Simulation summary

r²SCAN run on AuCu3-type YbIn3 finished: reflectance at a wavelength of 450 nm = 79 %, reflectance at a wavelength of 550 nm = 80 %, reflectance at a wavelength of 633 nm = 80 %, reflectance at a wavelength of 650 nm = 80 %